First-principles data

crystal & space group & case & functional & remark & result \\
\hline
β-silicon nitride & - & Pd-on-Si substitution (Pd_Si), charge +1, spin 1/2, about Cs symmetry, nucleus: Si with 4 N at 1.71 to 1.75 Å, 3.13 Å from the atom with the most spin & hybrid DFT (HSE06) & - & net spin on the atom (in its Voronoi cell) 0.002 electrons; net s spin on the atom (in its PAW sphere) 0.001 electrons; net p spin on the atom (in its PAW sphere) 0.003 electrons; net d spin on the atom (in its PAW sphere) 0.001 electrons \\
N2H4* → NH2NH* + H* step on the (211) facet of Rh precovered with 1.7 hfac per nm² & - & 1.78 nm² cell, hfac: hexafluoroacetylacetonate & harmonic transition-state theory on rev-vdW-DF2 & this method missed its lab check on clean surfaces' barriers; the layer has a lower arrangement that the search missed; the barrier may be too high, as the path starts above the reactants' lowest state; the layer rearranges into a higher form than its reference, and a lower one may exist; the search may have missed a lower arrangement of the layer; any barrier to entering the layer is left out & log10 of the reaction probability per collision from the gas (300 °C, if the layer doesn't block it) 0.0 \\
one Zr atom on free-standing monolayer 1T-HfSe2 with one Se vacancy in the upper face & - & - & rev-vdW-DF2 on r2SCAN+rVV10 geometries & the same calculation in r2SCAN+rVV10 missed its lab check; may not be converged & energy relative to the free atom (at the transition state for passing through) -3.57 eV; energy relative to an adatom on the pristine sheet (at the transition state for passing through) 1.56 eV \\
(01-12) InF3 & - & reaction In* + 3 F* + 2 CH3CN(g) → In vacancy + InF3(CH3CN)2(g) at a top In atom (originally bonded to 6 F), 1.17 nm² cell & rev-vdW-DF2//r2SCAN+rVV10 & not checked against measurements & overall reaction energy per atom removed 2.73 eV \\
Si(100)-(2×1), with one F on each dimer atom & - & C atom (in C4F5; bonded to 2 F and C; C-F 1.30 to 1.31 Å, C-C 1.34 Å) of reacted hexafluorobutadiene (split into C4F5 (on Si) and F (on Si)), coverage 0.85 per nm² & PBEsol ΔSCF on r2SCAN+rVV10 geometries & not checked against measurements; other products may be lower; less sure, as electrons probably drifted into a level that the hole pulls down & core-level C 1s binding-energy shift (relative to C bonded to 2 F and C in gaseous C4F6) -0.91 eV \\
m-Hf0.5Zr0.5O2 (001) slab in vacuum (P21/c, 6 cation layers) & - & Hf and Zr in alternate planes, 2×1 cell, bare, doped with 2 Dy for Hf and 1 O vacancy per 53 Å² cell, dopants in the outermost cation layer at the face with the lower vacuum level before doping & LDA on r2SCAN+rVV10 geometries & the same calculation in r2SCAN+rVV10 missed its lab check & segregation energy from the film's middle (negative if favorable) -0.944 eV per Dy \\
bare anatase-TiO2(101) & - & band of the Mo-O stretch of O bonded to Mo (one mode per cell) at the reacting site after the step MoO2Cl* → MoO2* + Cl* (earlier: MoO2Cl2 dissociates at its bond to Cl), 1.2 nm² cell & r2SCAN+rVV10 & such values missed their lab check in r2SCAN+rVV10; the product may have lower forms & harmonic wavenumber 1036 cm-1 \\
scission of surface-bound Ru(CH3)Cl(CO)3 into surface-bound RuCl(CO)3 and CH3 on the Al/Ru termination of RuAl(110) & - & - & harmonic transition-state theory on rev-vdW-DF2 & this method missed its lab check on barriers & log10 of the forward rate constant in s⁻¹ (200 °C) 2.1; log10 of the forward rate constant in s⁻¹ (300 °C) 4.1; log10 of the forward rate constant in s⁻¹ (400 °C) 5.4; log10 of the backward rate constant in s⁻¹ (300 °C, per site at unit coverages) 2.8 \\
the product complex of the gas-phase abstraction SiH(N(CH3)2)3 + F → SiH(N(CH2)(CH3))(N(CH3)2)2 + HF & - & doublet & ωB97M-V//ωB97X-D3(BJ) & not checked against measurements & enthalpy at 298 K relative to the separated reactants -216.6 kJ/mol \\
gas-phase abstraction MoHCp(CO)3 + Cl → MoCp(CO)3 + HCl & - & - & PBE0-D3(BJ)//ωB97X-D3(BJ) & the same calculation in ωB97M-V missed its lab check on activation energies & activation enthalpy at 298 K (from separated reactants, doublet path) -96.6 kJ/mol \\
Zr(CH3O)(CH3) on Si-terminated ZrSi2(021) (cell axes c < a < b) & - & - & optB88-vdW//rev-vdW-DF2 & the same calculation in rev-vdW-DF2 missed its lab check & formation energy (against Zr(s), CH4(g), H2O(g) and H2(g)) -1.02 eV \\
bare CoSi2(111) slab whose topmost trilayer is Si–Co–Si & - & N atom (bonded to 2 C and Hf, and to Si of the surface; one of 3 alike) of intact adsorbed HfCp(NMe2)3, coverage 0.91 per nm² & RPBE ΔSCF on r2SCAN+rVV10 geometries & not checked against measurements; partly dissociated, with a bond stretched by over 18% & core-level N 1s binding-energy shift (relative to N bonded to 2 C and Hf in gaseous HfCp(NMe2)3, a mean over 3 such atoms, after adding the adsorbate-free surface's work function) 1.20 eV \\
amorphous mixed oxide of indium, gallium and zinc in the atomic proportions 1:4:1 & - & Ga atom (bonded to 4 O; 2.64 Å from the defect) at an O vacancy (charge +2; the missing O was bonded to 1 In and 2 Ga; nearest metals Ga at 2.1 Å, In at 2.1 Å, Ga at 2.6 Å, Ga at 3.0 Å and In at 3.5 Å) & HSE06 on r2SCAN geometries & such values missed their lab check; a learned potential made the glass & quadrupole coupling C_Q of ⁷¹Ga 27.8 MHz \\
gaseous Co(EtCp)F & - & name: (ethylcyclopentadienyl)fluorocobalt & ωB97M-V//ωB97X-D3(BJ) & spin-contaminated & C 2p share of the orbital emptied by vertical ionization 83 %; Co 3d share of the orbital emptied by vertical ionization 9 %; root-mean-square radius of the orbital emptied by vertical ionization 1.9 Å \\
clean Co(0001) surface & - & surface Co atom (bonded to 9 Co, and to 2 C and Ru of the adsorbate; 0.3 Å above the adsorbate-free surface's top heavy atom) beside intact adsorbed RuCp2, coverage 1.19 per nm² & r2SCAN+rVV10 & partly dissociated, with a bond stretched by over 18%; at best metastable, as a reacted form is lower & shortest bond length Co-Co 2.44 Å; longest bond length Co-Co 2.62 Å; shortest bond length Co-C (to the adsorbate) 2.21 Å; longest bond length Co-C (to the adsorbate) 2.33 Å; bond length Co-Ru (to the adsorbate) 2.50 Å \\
zinc-blende gallium phosphide & F-43m & H in an interstitial position (H_i), net spin 0 μB at charge +1 and 1 μB at charge 0, in a metastable form at charge 0 & HISS & one charge is never the lowest (negative U) & mass-weighted displacement ΔQ between the charge states (+1/0) 2.26 amu^½ Å; largest displacement of an atom between the charge states (+1/0) 0.21 Å \\
ScF3(100) at its fivefold site & - & reaction Sc(en)* + 3 F* → Sc vacancy + ScF3(en)(g) (en = ethylenediamine) at a top Sc atom (originally bonded to 5 F), 1.62 nm² cell & ωB97M-V//r2SCAN+rVV10 & not checked against measurements; includes a rearrangement of the surface; the vacancy's form may be peculiar to r2SCAN+rVV10 & desorption energy of the etch product 5.84 eV \\
oxygen vacancy near the a-HfO2/a-InGaZn4O7 interface & - & 5.4 Å into the amorphous HfO2 from interface 1, total charge +2, reaction: H in the O vacancy + H on a nearby anion → the vacancy + H2 & HISS & one path at one site in one model; the vacancy has moved by the end; not checked against measurements & reverse barrier 0.41 eV; reaction energy (final less initial state) 0.98 eV \\
[Co(C6H8N3O2)(H2O)3]⁺ dissolved in water & - & octahedral, quartet, ligand bound by 1 amine N, 1 carboxyl O and 1 ring N, protonated at ring N; ligand, in any protonation state: L-histidinate & ωB97M-V/SMD//B3LYP-D4 with no outer waters & - & Wiberg bond order from Co to the ligand's carboxyl O 0.19; Wiberg bond order from Co to the ligand's ring N 0.22; Wiberg bond order from Co to the ligand's amine N 0.20; lowest Wiberg bond order from Co to water 0.13; highest Wiberg bond order from Co to water 0.15 \\
zinc-blende indium phosphide & - & C-on-In substitution (C_In), charge -1, C relaxed off the site, no free-carrier scattering, 1e20 defects/cm³ & r2SCAN + T-matrix and Boltzmann transport & this method missed its lab check on dopants that give free carriers; rough, as its electronic state depends on the k-points & mean phonon-defect scattering rate from the mass change alone (0.5 THz) 0.039 ns⁻¹; mean phonon-defect scattering rate from the mass change alone (1 THz) 0.68 ns⁻¹; mean phonon-defect scattering rate from the mass change alone (1.5 THz) 4.1 ns⁻¹; mean phonon-defect scattering rate from the mass change alone (2 THz) 17 ns⁻¹; mean phonon-defect scattering rate from the mass change alone (3 THz) 95 ns⁻¹ \\
m-zirconia & - & La-on-Zr substitution paired with an Y-on-Zr substitution (La_Zr–Y_Zr), charge -1, spin 1/2, about C1 symmetry, nucleus: O with 1 O at 2.14 Å, 3 Zr at 2.21 to 2.25 Å and 1 Y at 2.48 Å, 2.14 Å from the atom with the most spin & PBEsol on HSE06 geometries & this charge is never the stable one & isotropic ¹⁷O hyperfine coupling a -47.2 MHz; axial ¹⁷O hyperfine coupling b (A∥ = a + 2b) -56.9 MHz; quadrupole coupling eQVzz/h of ¹⁷O -5.25 MHz; net spin on the atom (in its Voronoi cell) 0.365 electrons \\
5-layer WS2 slab stacked AbA BcB CbC BcB CaC from bottom to top & - & sites lettered from the bottom, anions in capitals & optB86b-vdW & not checked against measurements; this method probably binds layers somewhat too strongly & interlayer binding energy (per interface) 25.25 meV/Å² \\
H2 on Cp-precovered Ir(111) (2.5 Cp/nm²) & - & 1.61 nm² cell & RPBE//rev-vdW-DF2 & the same calculation in rev-vdW-DF2 missed its lab check on clean surfaces; the clean surface's cell may differ in width & change in adsorption energy from the clean surface (positive if weaker) -0.02 eV \\
gas-phase reaction of Ru(CH2CHCH2)2 with CH3CH2I giving the oxidative-addition product Ru(CH2CHCH2)2(C2H5)I & - & - & ωB97X-D3(BJ) & the path may end in a higher isomer of the product & reaction entropy at 298 K and 1 bar -201.0 J/(mol K); zero-point contribution to the reaction enthalpy 14.6 kJ/mol \\